Relaxed structures from a DFT study of these cases:
- a Ge dangling bond (backed by two Ge and one O) with As in place of the Ge near the interface of GeO2 on Ge(001)
- a Ge dangling bond (backed by two Ge and one O) near the interface of GeO2 on Ge(001)

They can include metastable forms and reference structures, such as a clean host or a free molecule. Learned potentials proposed many of the starting structures, and made any amorphous part.

A periodic cell (AsGe123H5O63, charge -2), relaxed in r2SCAN:
192
Lattice="11.3532 0 0 0 11.3532 0 0.4811 -0.3806 28.5721" pbc="T T T"
O 5.066 4.851 0.14
H 4.423 9.307 0.106
O 5.794 0.572 0.58
O 3.213 2.872 0.787
O 8.645 8.241 0.778
H 11.157 5.425 0.981
Ge 7.218 1.373 1.323
Ge 2.064 7.448 1.269
Ge 9.822 9.481 1.335
Ge 2.044 1.697 1.469
Ge 4.315 4.057 1.537
Ge 10.216 4.362 1.549
Ge 3.902 9.176 1.527
Ge 7.524 7.149 1.695
Ge 0.247 8.4 2.672
Ge 3.111 11.211 2.711
Ge 8.641 11.203 2.653
Ge 0.228 2.765 2.768
Ge 2.968 5.657 2.763
Ge 5.943 2.803 2.853
Ge 5.794 8.38 2.875
Ge 8.797 5.61 3.047
Ge 10.112 1.276 4.096
Ge 1.573 9.906 4.145
Ge 4.524 1.277 4.193
Ge 1.593 4.215 4.222
Ge 7.238 9.879 4.2
Ge 7.302 4.184 4.328
Ge 4.447 6.925 4.281
Ge 10.268 7.065 4.296
Ge 3.056 2.736 5.556
Ge 8.75 2.7 5.609
Ge 3.003 8.439 5.576
Ge 8.714 8.468 5.588
Ge 0.154 11.265 5.593
Ge 0.247 5.6 5.716
Ge 5.851 5.558 5.724
Ge 5.895 11.272 5.683
Ge 1.6 1.342 6.989
Ge 7.306 7.035 7.032
Ge 4.437 9.831 7.032
Ge 7.33 1.328 7.081
Ge 4.433 4.116 7.086
Ge 10.139 4.148 7.05
Ge 1.661 7.033 7.095
Ge 10.109 9.86 7.059
Ge 2.998 -0.093 8.41
Ge 8.696 5.582 8.428
Ge 8.714 -0.095 8.506
Ge 0.208 2.735 8.457
Ge 5.875 2.719 8.478
Ge 3.044 5.573 8.495
Ge 0.181 8.422 8.459
Ge 5.864 8.417 8.457
Ge 4.418 1.3 9.859
Ge 10.155 1.323 9.906
Ge 1.61 4.15 9.905
Ge 7.284 4.181 9.864
Ge 4.476 6.991 9.906
Ge 10.112 6.982 9.868
Ge 1.61 9.845 9.862
Ge 7.269 9.834 9.906
Ge 0.211 -0.123 11.312
Ge 5.793 -0.121 11.293
Ge 3.032 2.709 11.314
Ge 8.72 2.783 11.26
Ge 5.864 5.543 11.324
Ge 11.519 5.566 11.292
Ge 3.041 8.442 11.275
Ge 8.684 8.384 11.301
Ge 7.217 1.387 12.592
Ge 1.609 7.012 12.65
Ge 7.265 6.972 12.742
Ge 10.138 9.797 12.706
Ge 1.65 1.266 12.756
Ge 4.429 4.139 12.763
Ge 10.123 4.153 12.752
Ge 4.404 9.835 12.791
Ge 8.621 -0.057 13.91
Ge 11.574 2.691 14.112
Ge 2.958 5.59 14.101
Ge 0.24 8.362 14.145
Ge 5.857 2.7 14.163
Ge 8.696 5.581 14.166
Ge 5.795 8.356 14.15
Ge 2.996 -0.142 14.286
Ge 7.318 9.834 15.344
Ge 10.08 1.218 15.382
Ge 1.556 4.186 15.543
Ge 7.273 4.157 15.576
Ge 10.238 6.879 15.578
Ge 4.281 7.007 15.617
Ge 4.508 1.253 15.662
Ge 1.57 9.739 15.753
Ge 9.187 8.876 16.571
Ge 10.891 10.723 16.735
Ge 8.968 2.867 16.776
Ge 3.303 3.047 16.895
Ge 5.632 5.438 16.882
Ge 5.985 11.082 16.919
As 11.398 5.317 17.175
Ge 2.893 8.28 17.288
O 10.156 4.063 17.352
O 4.487 4.232 17.537
H 6.85 0.549 17.876
O 6.376 6.398 18.199
O 8.417 8.766 18.191
O 8.482 2.146 18.332
O 10.796 0.117 18.371
O 2.531 2.431 18.381
Ge 4.63 9.657 18.371
O 2.065 7.267 18.606
O 3.884 11.025 19.243
O 10.633 7.364 19.414
O 6.701 3.862 19.548
O 5.466 8.715 19.649
O 1.078 9.608 19.607
Ge 9.182 8.332 19.692
Ge 8.219 2.999 19.818
Ge 6.325 7.199 19.754
Ge 0.934 7.873 19.8
Ge 11.089 10.7 19.899
Ge 2.593 2.94 20.041
O 9.579 4.013 20.212
O 3.8 4.174 20.301
O 1.077 3.709 20.416
O 7.916 7.446 20.484
O 9.726 9.778 20.534
Ge 5.472 4.383 20.704
Ge 3.942 0.191 20.891
O 5.619 6.105 20.947
O 11.598 0.589 20.98
O 2.884 1.562 21.073
O 8.011 1.874 21.139
O 5.582 0.638 21.315
Ge 10.938 3.85 21.299
O 1.239 7.541 21.494
O 3.463 10.212 21.904
Ge 6.539 1.873 22.086
O 10.896 5.355 22.136
O 5.843 3.481 22.16
O 10.671 2.651 22.529
Ge 11.272 1.018 22.637
O 5.675 8.412 22.578
Ge 0.426 6.683 22.793
O 10.079 -0.072 23.239
Ge 4.398 9.482 23.179
O 3.375 2.861 23.602
O 10.45 7.531 23.607
O 1.316 0.945 23.686
O 6.95 1.506 23.725
O 7.701 6.418 23.679
Ge 6.113 7.169 23.764
O 4.68 6.121 23.931
O 1.713 6.199 23.877
H 3.916 3.542 24.018
O 3.21 8.592 24.098
O 5.001 10.809 24.149
Ge 3.189 6.898 24.54
Ge 6.54 0.084 24.646
Ge 2.089 2.227 24.594
Ge 9.23 6.706 24.594
O 7.908 10.347 24.594
O 0.917 3.493 24.836
Ge 9.507 -0.286 24.885
O 9.995 5.205 25.067
O 6.024 8.211 25.182
O 10.432 9.785 25.593
H 9.471 0.992 25.696
O 2.813 1.557 26.034
Ge 11.2 4.284 25.955
O 8.735 7.618 26.013
O 6.41 0.675 26.285
O 3.107 6.637 26.258
O 1.673 10.278 26.425
Ge 7.1 8.012 26.535
O 10.359 2.986 26.787
O 0.513 7.744 26.763
Ge 11.551 9.45 26.866
Ge 2.663 0.183 27.096
O 0.822 5.104 27.149
O 6.415 6.624 27.322
Ge 1.732 6.614 27.399
O 4.198 10.758 27.431
O 6.948 9.482 27.468
Ge 5.937 10.936 27.563
O 8.162 4.393 27.666
Ge 9.371 3.234 28.235
O 10.902 9.894 28.428
O 1.825 0.678 28.54
O 8.586 1.67 28.508
Ge 7.004 5.444 28.489

A periodic cell (AsGe123H5O63, charge -2), relaxed in r2SCAN:
192
Lattice="11.3532 0 0 0 11.3532 0 0.4811 -0.3806 28.5721" pbc="T T T"
O 4.985 4.803 0.136
H 4.368 9.275 0.096
O 5.741 0.535 0.566
O 3.149 2.795 0.837
O 8.568 8.177 0.786
H 11.116 5.36 0.991
Ge 2.015 7.4 1.248
Ge 7.17 1.324 1.312
Ge 9.76 9.412 1.327
Ge 1.977 1.609 1.492
Ge 4.255 4.003 1.548
Ge 10.158 4.302 1.536
Ge 3.846 9.121 1.513
Ge 7.443 7.079 1.695
Ge 8.597 11.157 2.639
Ge 0.203 8.352 2.668
Ge 3.088 11.147 2.723
Ge 0.174 2.716 2.777
Ge 5.906 2.759 2.847
Ge 2.915 5.615 2.768
Ge 5.733 8.342 2.872
Ge 8.746 5.56 3.04
Ge 10.061 1.219 4.105
Ge 4.486 1.231 4.191
Ge 1.545 4.165 4.22
Ge 7.192 9.833 4.188
Ge 1.53 9.852 4.156
Ge 7.259 4.135 4.334
Ge 4.396 6.879 4.289
Ge 10.218 7.018 4.285
Ge 3.035 2.715 5.552
Ge 8.723 2.669 5.612
Ge 2.973 8.405 5.588
Ge 8.692 8.446 5.582
Ge 0.132 11.239 5.598
Ge 5.827 5.53 5.726
Ge 0.211 5.569 5.71
Ge 5.873 11.242 5.679
Ge 1.58 1.319 6.989
Ge 7.283 7.013 7.03
Ge 4.414 9.806 7.034
Ge 7.303 1.299 7.083
Ge 4.403 4.091 7.091
Ge 10.112 4.121 7.055
Ge 1.621 6.996 7.099
Ge 10.082 9.832 7.061
Ge 3.002 -0.089 8.412
Ge 8.696 5.588 8.429
Ge 8.713 -0.097 8.511
Ge 0.212 2.733 8.459
Ge 5.875 2.721 8.479
Ge 3.044 5.577 8.501
Ge 0.179 8.424 8.468
Ge 5.867 8.414 8.458
Ge 4.422 1.303 9.865
Ge 10.156 1.325 9.909
Ge 1.607 4.151 9.913
Ge 7.286 4.187 9.863
Ge 4.475 6.997 9.911
Ge 10.108 6.985 9.88
Ge 1.617 9.849 9.864
Ge 7.265 9.837 9.912
Ge 0.239 -0.098 11.311
Ge 5.817 -0.093 11.301
Ge 3.058 2.737 11.32
Ge 8.748 2.816 11.257
Ge 5.885 5.569 11.323
Ge 11.54 5.593 11.301
Ge 8.704 8.415 11.311
Ge 3.068 8.472 11.28
Ge 7.244 1.421 12.589
Ge 1.632 7.04 12.655
Ge 7.278 6.999 12.746
Ge 10.164 9.828 12.71
Ge 1.67 1.293 12.76
Ge 4.455 4.168 12.769
Ge 10.14 4.182 12.761
Ge 4.42 9.867 12.799
Ge 8.67 -0.001 13.904
Ge 0.266 2.744 14.119
Ge 2.998 5.636 14.106
Ge 0.28 8.411 14.149
Ge 5.909 2.753 14.165
Ge 8.738 5.639 14.174
Ge 5.839 8.412 14.162
Ge 3.052 -0.07 14.305
Ge 7.373 9.888 15.343
Ge 10.119 1.276 15.384
Ge 1.608 4.228 15.556
Ge 7.31 4.216 15.58
Ge 10.274 6.937 15.594
Ge 4.325 7.054 15.618
Ge 4.566 1.319 15.688
Ge 1.6 9.813 15.74
Ge 9.235 8.941 16.579
Ge 9.014 2.936 16.77
Ge 10.931 10.795 16.751
Ge 6.06 -0.206 16.927
Ge 3.372 3.122 16.919
Ge 5.685 5.504 16.899
As 11.456 5.377 17.187
O 10.212 4.124 17.343
Ge 2.973 8.397 17.268
O 4.527 4.326 17.58
H 6.924 0.593 17.901
O 6.447 6.457 18.208
O 8.442 8.85 18.192
O 8.506 2.196 18.312
O 10.842 0.195 18.386
O 2.595 2.484 18.392
Ge 4.707 9.727 18.387
O 2.092 7.369 18.526
O 10.672 7.445 19.347
O 3.939 11.082 19.251
O 6.714 3.886 19.549
O 1.128 9.679 19.604
Ge 9.22 8.397 19.68
O 5.513 8.76 19.663
Ge 8.231 3.02 19.813
Ge 6.377 7.246 19.766
Ge 0.969 7.944 19.754
Ge 11.132 10.761 19.905
Ge 2.626 2.982 20.057
O 9.601 4.021 20.194
O 3.818 4.227 20.339
O 1.098 3.733 20.414
O 7.972 7.498 20.486
O 9.776 9.827 20.537
Ge 5.499 4.421 20.715
Ge 3.964 0.226 20.908
O 11.629 0.641 20.999
O 5.672 6.143 20.952
O 2.914 1.603 21.087
O 8.023 1.895 21.135
O 5.602 0.66 21.346
Ge 10.953 3.87 21.288
O 1.248 7.562 21.441
O 3.465 10.233 21.893
Ge 6.559 1.903 22.101
O 10.884 5.397 22.082
O 5.871 3.515 22.169
O 10.687 2.69 22.538
O 5.669 8.432 22.567
Ge 11.28 1.054 22.655
Ge 0.423 6.712 22.748
O 10.077 -0.035 23.238
Ge 4.388 9.492 23.174
O 7.697 6.432 23.637
O 10.448 7.543 23.586
O 1.326 0.955 23.695
O 6.95 1.528 23.743
O 3.4 2.855 23.662
Ge 6.105 7.174 23.738
O 1.715 6.202 23.808
O 4.672 6.124 23.895
H 3.921 3.551 24.08
O 3.202 8.592 24.087
O 4.985 10.82 24.144
Ge 3.178 6.891 24.51
Ge 6.526 0.092 24.639
Ge 2.088 2.228 24.626
Ge 9.222 6.706 24.563
O 7.891 10.353 24.557
O 0.907 3.49 24.84
Ge 9.485 -0.283 24.875
O 9.972 5.19 25.016
O 6.012 8.193 25.17
O 10.388 9.769 25.574
H 9.444 0.983 25.703
Ge 11.15 4.263 25.934
O 8.713 7.583 26.002
O 2.771 1.548 26.081
O 3.065 6.583 26.218
O 6.393 0.649 26.288
O 1.622 10.259 26.406
Ge 7.076 7.971 26.53
O 10.292 2.962 26.748
O 0.487 7.713 26.688
Ge 11.508 9.411 26.842
Ge 2.625 0.14 27.099
O 0.749 5.082 27.145
O 6.375 6.581 27.304
Ge 1.687 6.581 27.364
O 4.165 10.708 27.392
O 6.917 9.442 27.462
Ge 5.901 10.895 27.547
O 8.085 4.332 27.657
Ge 9.315 3.19 28.211
O 10.852 9.809 28.414
O 8.548 1.619 28.5
Ge 6.929 5.387 28.478
O 1.782 0.591 28.555

A periodic cell (AsGe123H5O63, charge -1, net moment 1 μB), relaxed in r2SCAN:
192
Lattice="11.3532 0 0 0 11.3532 0 0.4811 -0.3806 28.5721" pbc="T T T"
O 4.998 4.819 0.13
H 4.368 9.276 0.085
O 5.771 0.549 0.576
O 3.161 2.809 0.833
O 8.579 8.2 0.793
H 11.133 5.389 1.004
Ge 7.196 1.34 1.317
Ge 2.028 7.412 1.269
Ge 9.766 9.439 1.326
Ge 1.981 1.627 1.476
Ge 4.272 4.013 1.537
Ge 10.175 4.327 1.54
Ge 3.861 9.14 1.506
Ge 7.453 7.093 1.684
Ge 0.205 8.37 2.666
Ge 3.08 11.16 2.72
Ge 8.605 11.169 2.652
Ge 0.183 2.73 2.773
Ge 5.917 2.77 2.844
Ge 2.933 5.621 2.764
Ge 5.74 8.346 2.871
Ge 8.751 5.575 3.039
Ge 10.071 1.238 4.102
Ge 4.494 1.241 4.182
Ge 1.554 4.179 4.215
Ge 7.195 9.843 4.188
Ge 1.533 9.862 4.156
Ge 7.265 4.148 4.331
Ge 4.402 6.89 4.288
Ge 10.225 7.029 4.282
Ge 3.035 2.717 5.549
Ge 8.721 2.675 5.613
Ge 2.972 8.41 5.59
Ge 8.691 8.449 5.582
Ge 0.128 11.243 5.599
Ge 5.825 5.534 5.724
Ge 0.212 5.574 5.706
Ge 5.869 11.246 5.677
Ge 1.581 1.323 6.984
Ge 10.113 4.126 7.05
Ge 7.283 7.016 7.026
Ge 4.412 9.81 7.032
Ge 7.3 1.301 7.079
Ge 4.405 4.093 7.086
Ge 1.62 6.998 7.095
Ge 10.081 9.836 7.059
Ge 2.993 -0.094 8.41
Ge 8.686 5.58 8.427
Ge 8.702 -0.102 8.509
Ge 0.202 2.728 8.455
Ge 5.866 2.713 8.479
Ge 3.033 5.568 8.5
Ge 0.168 8.416 8.467
Ge 5.859 8.412 8.456
Ge 4.412 1.296 9.862
Ge 10.147 1.319 9.902
Ge 1.597 4.141 9.909
Ge 7.278 4.178 9.86
Ge 4.469 6.989 9.904
Ge 10.096 6.978 9.876
Ge 1.607 9.842 9.858
Ge 7.257 9.83 9.908
Ge 0.222 -0.111 11.306
Ge 5.8 -0.109 11.298
Ge 3.041 2.723 11.319
Ge 8.729 2.796 11.257
Ge 5.871 5.556 11.321
Ge 11.521 5.575 11.297
Ge 8.688 8.4 11.309
Ge 3.049 8.452 11.274
Ge 7.227 1.403 12.589
Ge 1.616 7.021 12.647
Ge 7.264 6.983 12.744
Ge 10.148 9.814 12.703
Ge 1.652 1.278 12.755
Ge 4.44 4.155 12.763
Ge 10.124 4.164 12.756
Ge 4.406 9.846 12.79
Ge 8.648 -0.026 13.905
Ge 0.242 2.72 14.118
Ge 2.977 5.615 14.103
Ge 0.26 8.39 14.139
Ge 5.882 2.731 14.163
Ge 8.717 5.613 14.172
Ge 5.817 8.388 14.161
Ge 3.025 -0.1 14.295
Ge 7.35 9.865 15.343
Ge 10.099 1.25 15.383
Ge 1.588 4.204 15.55
Ge 7.287 4.191 15.576
Ge 10.257 6.917 15.582
Ge 4.304 7.03 15.616
Ge 4.54 1.289 15.676
Ge 1.582 9.784 15.736
Ge 9.214 8.914 16.576
Ge 10.913 10.764 16.743
Ge 8.985 2.903 16.769
Ge 3.339 3.083 16.913
Ge 5.66 5.475 16.895
Ge 6.034 11.124 16.924
As 11.427 5.351 17.183
O 10.171 4.113 17.316
Ge 2.955 8.371 17.273
O 4.511 4.278 17.551
H 6.902 0.589 17.879
O 6.404 6.443 18.2
O 8.435 8.815 18.19
O 8.501 2.179 18.319
O 10.833 0.152 18.377
O 2.563 2.463 18.39
Ge 4.689 9.708 18.395
O 2.071 7.334 18.515
O 3.932 11.07 19.252
O 10.663 7.409 19.355
O 6.733 3.895 19.552
O 1.122 9.642 19.603
Ge 9.212 8.366 19.682
O 5.502 8.744 19.663
Ge 8.245 3.02 19.817
Ge 6.36 7.225 19.766
Ge 0.961 7.907 19.759
Ge 11.129 10.728 19.902
Ge 2.626 2.966 20.055
O 9.625 4.014 20.187
O 3.834 4.199 20.308
O 1.112 3.74 20.428
O 7.958 7.468 20.478
O 9.77 9.798 20.532
Ge 5.506 4.406 20.716
Ge 3.972 0.22 20.909
O 11.632 0.614 20.986
O 5.654 6.13 20.954
O 2.912 1.589 21.085
O 8.036 1.894 21.136
O 5.612 0.659 21.331
Ge 10.964 3.859 21.299
O 1.259 7.519 21.441
O 3.485 10.226 21.898
Ge 6.572 1.893 22.099
O 10.895 5.366 22.131
O 5.876 3.502 22.17
O 10.692 2.664 22.532
Ge 11.287 1.03 22.644
O 5.686 8.419 22.576
Ge 0.435 6.696 22.767
O 10.09 -0.064 23.232
Ge 4.412 9.492 23.177
O 3.405 2.845 23.646
O 10.461 7.54 23.594
O 1.327 0.945 23.696
O 6.981 1.515 23.735
O 7.712 6.425 23.673
Ge 6.121 7.174 23.76
O 4.684 6.13 23.934
O 1.722 6.22 23.853
H 3.926 3.543 24.061
O 3.22 8.606 24.096
O 5.015 10.82 24.144
Ge 3.193 6.912 24.535
Ge 6.557 0.087 24.643
Ge 2.097 2.221 24.614
Ge 9.242 6.714 24.586
O 7.92 10.344 24.588
O 0.93 3.495 24.847
Ge 9.521 -0.296 24.877
O 10.01 5.216 25.073
O 6.031 8.214 25.18
O 10.444 9.764 25.572
H 9.495 0.975 25.701
Ge 11.199 4.278 25.958
O 8.736 7.608 26.017
O 2.784 1.532 26.064
O 6.419 0.657 26.29
O 3.087 6.649 26.256
O 1.672 10.212 26.449
Ge 7.097 7.991 26.535
O 10.341 2.98 26.777
O 0.472 7.708 26.809
Ge 11.525 9.42 26.873
Ge 2.647 0.139 27.098
O 0.828 5.076 27.169
O 6.396 6.591 27.297
Ge 1.721 6.595 27.399
O 4.191 10.734 27.427
O 6.927 9.447 27.488
Ge 5.93 10.913 27.553
O 8.104 4.335 27.662
Ge 9.341 3.203 28.219
O 10.835 9.862 28.422
O 1.789 0.61 28.543
O 8.584 1.629 28.514
Ge 6.946 5.397 28.466

A periodic cell (AsGe123H5O63), relaxed in r2SCAN:
192
Lattice="11.3532 0 0 0 11.3532 0 0.4811 -0.3806 28.5721" pbc="T T T"
O 4.999 4.841 0.113
H 4.35 9.293 0.063
O 5.785 0.573 0.576
O 3.158 2.83 0.825
O 8.574 8.232 0.789
H 11.141 5.428 1.014
Ge 7.206 1.367 1.312
Ge 2.03 7.438 1.285
Ge 9.759 9.475 1.314
Ge 1.969 1.652 1.45
Ge 4.277 4.032 1.516
Ge 10.179 4.361 1.533
Ge 3.862 9.173 1.488
Ge 7.449 7.115 1.661
Ge 0.193 8.399 2.657
Ge 3.053 11.181 2.712
Ge 8.599 11.191 2.652
Ge 0.178 2.753 2.762
Ge 5.914 2.79 2.831
Ge 2.94 5.637 2.751
Ge 5.732 8.358 2.861
Ge 8.741 5.599 3.028
Ge 10.066 1.265 4.092
Ge 4.489 1.259 4.163
Ge 1.549 4.202 4.2
Ge 1.52 9.881 4.152
Ge 7.185 9.863 4.177
Ge 7.258 4.17 4.318
Ge 4.393 6.91 4.281
Ge 10.216 7.049 4.269
Ge 3.02 2.729 5.537
Ge 8.706 2.692 5.606
Ge 2.958 8.425 5.586
Ge 8.676 8.46 5.573
Ge 0.11 11.258 5.593
Ge 5.811 5.547 5.715
Ge 0.199 5.588 5.693
Ge 5.852 11.259 5.666
Ge 1.567 1.336 6.971
Ge 10.099 4.141 7.037
Ge 7.27 7.029 7.014
Ge 4.398 9.825 7.023
Ge 10.066 9.849 7.05
Ge 7.284 1.313 7.066
Ge 4.394 4.105 7.072
Ge 1.605 7.01 7.083
Ge 2.974 -0.087 8.402
Ge 0.179 2.735 8.445
Ge 8.665 5.584 8.418
Ge 5.839 8.42 8.446
Ge 8.677 -0.097 8.499
Ge 5.844 2.716 8.471
Ge 3.009 5.567 8.49
Ge 0.143 8.418 8.459
Ge 7.257 4.181 9.85
Ge 1.584 9.847 9.845
Ge 4.389 1.302 9.854
Ge 10.124 1.324 9.889
Ge 1.575 4.143 9.899
Ge 4.45 6.991 9.887
Ge 10.07 6.982 9.866
Ge 7.236 9.835 9.9
Ge 8.698 2.79 11.249
Ge 0.193 -0.112 11.295
Ge 5.772 -0.111 11.288
Ge 3.013 2.722 11.312
Ge 5.845 5.556 11.311
Ge 11.49 5.57 11.286
Ge 3.018 8.444 11.259
Ge 8.66 8.399 11.302
Ge 7.198 1.398 12.582
Ge 1.588 7.016 12.633
Ge 1.622 1.276 12.742
Ge 10.096 4.16 12.744
Ge 7.238 6.98 12.736
Ge 10.122 9.815 12.691
Ge 4.412 4.155 12.751
Ge 4.379 9.839 12.772
Ge 8.617 -0.034 13.899
Ge 11.561 2.711 14.11
Ge 2.946 5.609 14.094
Ge 11.584 8.386 14.125
Ge 5.847 2.724 14.154
Ge 8.685 5.602 14.163
Ge 5.783 8.379 14.152
Ge 2.989 -0.115 14.278
Ge 7.318 9.856 15.334
Ge 10.068 1.241 15.377
Ge 1.556 4.196 15.538
Ge 7.255 4.182 15.567
Ge 10.229 6.913 15.564
Ge 4.271 7.023 15.609
Ge 4.505 1.275 15.658
Ge 1.553 9.772 15.727
Ge 9.182 8.902 16.567
Ge 10.883 10.751 16.73
Ge 8.948 2.891 16.762
Ge 3.299 3.063 16.901
Ge 5.626 5.464 16.886
Ge 6.002 11.118 16.912
As 11.389 5.343 17.174
O 10.122 4.121 17.286
Ge 2.93 8.366 17.273
O 4.485 4.251 17.52
H 6.874 0.601 17.848
O 6.357 6.445 18.184
O 8.416 8.797 18.181
O 8.486 2.178 18.32
O 10.807 0.132 18.363
O 2.524 2.457 18.38
Ge 4.666 9.706 18.394
O 2.043 7.327 18.504
O 3.919 11.072 19.246
O 10.647 7.399 19.356
O 6.737 3.914 19.547
O 1.104 9.636 19.601
Ge 9.194 8.354 19.677
O 5.485 8.744 19.655
Ge 8.244 3.033 19.816
Ge 6.335 7.22 19.758
Ge 0.944 7.901 19.762
Ge 11.108 10.721 19.896
Ge 2.611 2.963 20.046
O 9.631 4.021 20.176
O 3.836 4.182 20.277
O 1.111 3.757 20.429
O 7.937 7.453 20.464
O 9.747 9.79 20.523
Ge 5.498 4.405 20.709
Ge 3.966 0.227 20.904
O 5.625 6.13 20.946
O 11.604 0.618 20.97
O 2.889 1.583 21.074
O 8.037 1.907 21.133
O 5.606 0.676 21.314
Ge 10.962 3.869 21.3
O 1.258 7.511 21.44
O 3.49 10.232 21.894
Ge 6.571 1.9 22.093
O 5.87 3.508 22.166
O 10.896 5.367 22.151
O 10.692 2.673 22.532
Ge 11.274 1.034 22.632
O 5.687 8.418 22.576
Ge 0.435 6.704 22.776
O 10.081 -0.062 23.222
Ge 4.421 9.504 23.174
O 3.399 2.843 23.618
O 10.46 7.554 23.594
O 1.306 0.955 23.697
O 6.995 1.518 23.724
O 7.713 6.432 23.699
Ge 6.123 7.186 23.773
O 1.715 6.253 23.886
H 3.918 3.549 24.022
O 4.681 6.149 23.965
O 3.225 8.633 24.102
O 5.029 10.833 24.137
Ge 3.193 6.944 24.55
Ge 6.57 0.097 24.639
Ge 2.095 2.231 24.597
Ge 9.248 6.735 24.599
O 7.932 10.351 24.613
Ge 9.537 -0.29 24.876
O 0.959 3.529 24.858
O 10.039 5.256 25.114
O 6.036 8.246 25.18
O 10.48 9.774 25.56
H 9.525 0.979 25.702
O 2.789 1.533 26.041
Ge 11.237 4.312 25.975
O 8.745 7.641 26.026
O 6.426 0.679 26.284
O 3.094 6.719 26.283
Ge 7.103 8.021 26.532
O 1.702 10.189 26.478
O 10.38 3.012 26.794
O 0.454 7.726 26.911
Ge 11.528 9.445 26.89
Ge 2.654 0.153 27.086
O 0.877 5.099 27.194
O 6.4 6.613 27.282
Ge 1.741 6.629 27.423
O 6.919 9.463 27.506
O 4.2 10.772 27.456
Ge 5.94 10.941 27.55
O 8.113 4.351 27.657
Ge 9.354 3.228 28.214
Ge 6.948 5.416 28.443
O 10.809 9.92 28.418
O 1.779 0.64 28.52
O 8.605 1.652 28.516
